Calculated properties

Ru(0001), with a quarter layer of O in hcp hollows (2×2), surface Ru atom (bonded to O and 9 Ru, and to Ti of the adsorbate; 1.2 Å below the adsorbate-free surface's top heavy atom) beside intact adsorbed TiBr4, coverage 0.99 per nm²; r²SCAN ΔSCF on r²SCAN+rVV10 geometries (remark: its lab check passed, but had no case like this; partly dissociated, with a bond stretched by over 18%; at best metastable, as a reacted form is lower; a bond of the surface opens); Ru 3d5/2 BE (vs. E_F, one-point calibration to experiment) 279.81 eV; Ru 3d5/2 binding energy shift relative to the substrate peak -0.18 eV; initial-state component of the Ru 3d5/2 binding energy shift with respect to the substrate line -0.17 eV; core-hole screening contribution to the Ru 3d5/2 BE shift relative to the substrate signal -0.01 eV